HSE06+D3(BJ)//r²SCAN+rVV10 gives Rh2 adsorbed on NH₂-terminated α-cristobalite SiO₂(101) with 4.9 groups per nm² (prior to any reaction with the substrate) (remark: the same calculation in r2SCAN+rVV10 missed its lab check; may include a change of the surface itself; an atom lies within the surface; the surface is metastable, as it has a lower form) a heaped or upright minus flat-lying energy difference of 0.80 eV. r²SCAN+rVV10 gives monolayer WS₂ with an adsorbed Sn_3 cluster (prior to any reaction with the substrate) (remark: this method missed its lab check) a heaped or upright minus flat-lying energy difference of 0.32 eV. rev-vdW-DF2 gives a 5-atom Re cluster on bare monoclinic HfO2(-111) (unreacted with the surface) (remark: the same calculation in r2SCAN+rVV10 missed its lab check; the flat form isn't level) a heaped or upright minus flat-lying energy difference of -1.85 eV.